Calculated properties

MoSe10Ta3V [#160], neutral Mo antisite on the Se site (site 9 of 10), vs. pure elements, 45 atoms/cell
functional: SevenNet-0 (machine-learned potential)
remark: doubtful: it includes the strain energy of another functional's geometry
E_form: 2.99 eV

P2Pd8Zn3 [#65]
functional: PET-OMAD-S (machine-learned potential)
remark: doubtful: it relaxed to a cell whose proportions differ from the given one's by over 8%
formation energy: -0.48 eV per atom

Ca3MgN [#221], Bi dopant on a Mg site, 1 of 8 replaced
functional: r²SCAN
lattice parameter a: 4.986 angstrom
average distance from the dopant site to its 12 nearest neighbors: 3.495 angstrom
per-atom volume change ΔV/V_0: -0.867 %

Pt2Pd8Bi [C2/m]
functional: r²SCAN
electronic density of states near the Fermi level (within about 0.4 eV): 1.162 states/eV per atom

Ba6PdRh [#12]
functional: r²SCAN
lattice parameter a: 7.800 angstrom
lattice parameter b: 13.77 angstrom
cell parameter along the c axis: 7.792 angstrom

Fe4Ni3 [#2], neutral Ni vacancy defect (site 2 of 3), 28-atom host supercell
functional: r²SCAN+rVV10
electronic density of states near the Fermi level (within about 0.4 eV): 0.700 states/eV per atom
spin polarisation in the vicinity of the Fermi level: -60.50 %
net spin magnetisation per cell: 53.57 Bohr magnetons
maximum local spin moment: 3.012 Bohr magnetons

pyrite iridium(IV) oxide, P dopant on an O site, 1 of 16 replaced
functional: r²SCAN
substitution energy E_sub: 1.67 eV

Ga2La2Zn [#12], neutral native Ga interstitial, vs. pure elements, 30 atoms/cell
functional: r²SCAN
E_form: 0.57 eV

Ga6AlAs7 [R3], neutral Ga vacancy (site 1 of 2), 42-atom cell
functional: r²SCAN
remark: doubtful
net spin magnetisation per cell: 0.000 Bohr magnetons
maximum local spin moment: 0.000 Bohr magnetons

Cl6IrNaRb2 [#87], neutral native Cl interstitial, vs. pure elements, 30 atoms/cell
functional: PET-OMat-S (machine-learned potential)
E_form: 0.65 eV

K2O6SnTa [#225], Sb dopant on a Sn site, 1 of 4 replaced
functional: LDA
remark: doubtful: it includes the strain energy of another functional's geometry
substitution energy E_sub: -1.27 eV

BiGaGe3Te6 [#8]
functional: rVV10
lattice parameter a: 7.373 angstrom
lattice parameter b: 4.265 angstrom
cell parameter along the c axis: 21.60 angstrom

AlB2-type vanadium diboride(10-11) surface, film thickness 7.8 Å
functional: r²SCAN+D3(BJ)-ATM
work function φ: 4.60 eV
lab value: VB2 (P6/mmm): work function 3.88 eV

orthorhombic calcium zirconium trioxide, K dopant on a Zr site, 1 of 8 replaced
functional: DD-r²SCANH
remark: doubtful
calculated largest energy gap near the Fermi level: 3.484 eV

PdPtRhSn [#47], neutral Rh antisite on the Sn site, vs. pure elements, 32 atoms/cell
functional: r²SCAN
E_form: 2.38 eV

ordered Ta0.25Nb0.75W [#47], Mo dopant on a W site (next to 8 Nb), with 6.25% molybdenum
functional: HISS
electronic density of states near the Fermi level (within about 0.4 eV): 0.625 states/eV per atom

tsumoite (bismuth monotelluride), Pt dopant on a Bi site (site 2 of 3), 1 of 18 replaced
functional: HSE06+D3(BJ)
remark: doubtful: a hybrid seldom loses a moment, so this one has probably kept a false state from its start
calculated gap between the highest occupied and lowest unoccupied levels: 0.000 eV
net spin magnetisation per cell: 0.000 Bohr magnetons
maximum local spin moment: 0.083 Bohr magnetons

NiPd3S4 [#84], neutral Pd vacancy defect (site 1 of 2), vs. pure elements, 32 atoms/cell
functional: r²SCAN
E_form: 2.55 eV

ScRu2Ge2 [I4/mmm], neutral Ru-on-Sc antisite, 25-atom cell
functional: HSE06
electronic density of states near the Fermi level (within about 0.4 eV): 0.363 states/eV per atom

Sr4AgAu3Bi4 [P-43m]
functional: HSE06
calculated E_gap: 0.00 eV

LaFeSi2 [Cmcm], (001) surface, 6.0 Å film
functional: r²SCAN
work function φ: 3.42 eV

U2Ni2In [P4/mbm]
functional: PBEsol
remark: doubtful: the average over energy may be far from the value at the Fermi level itself, and can even change the other way
spin polarisation in the vicinity of the Fermi level: 54.34 %

AgIn2Sr [#63]
functional: r²SCAN+SOC
electronic density of states near the Fermi level (within about 0.4 eV): 0.355 states/eV per atom

BiSBr (bismuth thiobromide) [#11], nanosheet, number of layers: 2
functional: r²SCAN+D3(BJ)
electron effective mass: 0.28 mₑ

Sn3Ge3S2Te4 [Cm], Sb substituting for Te (next to 5 Ge and 1 Sn), 12.5% Sb
functional: HSE06
calculated largest energy gap near the Fermi level: 0.424 eV
calculated gap between the highest occupied and lowest unoccupied levels: 0.000 eV

IrRhSiZn(110) surface [#216], film thickness 6.3 Å
functional: BEEF-vdW
work function φ: 5.17 eV

SeSr6Te5 [#12], neutral Se antisite on the Te site (site 3 of 3), vs. pure elements, 36 atoms/cell
functional: TPSS
remark: doubtful: it includes the strain energy of another functional's geometry
E_form: -0.59 eV

anti-Ruddlesden–Popper Bi2Ca4O, neutral Ca vacancy defect (10-fold site), vs. pure elements, 35 atoms/cell
functional: HSE06
remark: doubtful: it includes the strain energy of another functional's geometry
E_form: 4.08 eV

MgSr5(10-10) surface [#189], film thickness 6.1 Å
functional: TM
remark: doubtful: it includes the strain energy of another functional's geometry
surface energy σ: 0.52 J m⁻²

BaMgSi(010) surface [#62], film thickness 11.9 Å
functional: r²SCAN
electron affinity χ: 2.66 eV

In2LaPd(001) surface [#63], film thickness 7.5 Å
functional: SevenNet-0 (machine-learned potential)
surface energy σ: 0.73 J m⁻²

Al3As2BP2 [#8]
functional: GAM
electron effective mass: 0.34 mₑ